DFT results

formula	system	functional	¹⁴N Fermi contact hyperfine constant [MHz]	nitrogen-14 anisotropic hyperfine parameter (A∥ − a)/2 [MHz]	¹⁴N quadrupole coupling constant e²qQ/h [MHz]	integrated spin magnetization in the atom's Voronoi volume [electrons]
wurtzite AlN	Ge_Al–V_Al complex, charge 0, spin 1, about C1 symmetry, nucleus: N with 3 Al at 1.87 to 1.88 Å, with the most spin	DD-PBE0 on HSE06 geometries	14.8	18.3	5.35	0.806